Simulation summary

Q: What does LAK give for K3W2OBr10 in No. 139 (remark: doubtful: it includes the strain energy of another functional's geometry)?
A: The ΔE_f is -1.4 eV per atom.

Q: What does PET-OMat-S (machine-learned potential) give for Fe3PtNi2 in C2/m?
A: The B_0 is 169 GPa.